[HSE] CsKSeF6 (space group P312), neutral K interstitial, 27-atom cell, from the pure elements (remark: doubtful: it includes the strain energy of another functional's geometry): formation energy = 0.12 eV
[r²SCAN] La4AuAg2Ga (space group R-3m), (10-10) surface, 4.6 Å film: nearest-neighbor distance averaged over all atoms = 3.037 Å, film thickness (nucleus to nucleus) = 3.429 Å, closest atom–atom distance = 2.891 Å
[HSE] Ca4Cu (space group P-421c): density of states within about 0.4 eV of the Fermi energy = 0.766 states/eV per atom, modulus of rigidity (Hill average) = 6.37 GPa, VRH-averaged elastic modulus E = 17.35 GPa, elastic tensor component C11 = 46.00 GPa, elastic tensor component C12 = 10.17 GPa, elastic tensor component C13 = 10.22 GPa
[OFR2] Sr3GeO (space group Imma): electron effective mass m* = 0.14 mₑ
[GGA-PBEsol] Sr2Cu3ZnSn4 (space group P-4m2, #115), neutral antisite Zn on the Sn sublattice (Zn_Sn) (site 3 of 3), 30 atoms/cell: density of states within about 0.4 eV of the Fermi energy = 0.387 states/eV per atom
[GGA-PBEsol] Pb6S5Te (space group P2/m, #10): formation energy per atom = -0.51 eV atom⁻¹
[r²SCAN] Ir3Fe2Ni2 (space group Cmcm, #63) (remark: doubtful): V/N = 12.7 Å³ per atom
[HISS] TiV2Sn (space group P42/mmc, #131), Nb at the Ti position (Nb_Ti), 25% Nb doping (remark: doubtful: the cells may differ in a second way, such as a distortion that only some of them made, so their differences needn't come from the stated change): density of states within about 0.4 eV of the Fermi energy = 0.635 states/eV per atom
[r²SCAN] Fe4Pt3Ni5 (space group Amm2, #38): density of states within about 0.4 eV of the Fermi energy = 0.706 states/eV per atom, spin polarisation of the electronic states near the Fermi level = -63.14 %, largest local spin magnetic moment μ_spin = 3.304 Bohr magnetons
[GGA-PBEsol] NiAgCu2In8 (space group C222, #21), Co at the Cu position (Co_Cu) (next to 8 In and 2 Ni), 1/6 substitution: ΔE_sub = 0.08 eV
[B1WC] ZrSn2Se6 (space group P-3m1, #164): computed maximum bandgap in the neighbourhood of the Fermi energy = 1.208 eV, computed ε(lowest unoccupied) − ε(highest occupied) = 1.208 eV
[PET-OMat-S (machine-learned potential)] Sr2Ru3O8 (space group C2/m, #12), neutral vacancy on the Ru sublattice (V_Ru) (site 1 of 2), 26 atoms per supercell, pure elements as reference: formation energy = 2.02 eV
[DFT-LDA] TlGeF2Br (space group P21/m, #11): electron effective mass m* = 0.62 mₑ
[HSE] VRuCoSi3 (space group R3m, #160), Pd at the Ru position (Pd_Ru), 1/4 substitution: ΔE_sub = 0.29 eV
[GGA-PBEsol] HfZrCSi (space group P4/mmm), (110) surface, 12.5 Å film: WF = 4.63 eV
[DFT-LDA] Sr4Sb3 (space group I-43d, #220): density of states within about 0.4 eV of the Fermi energy = 0.693 states/eV per atom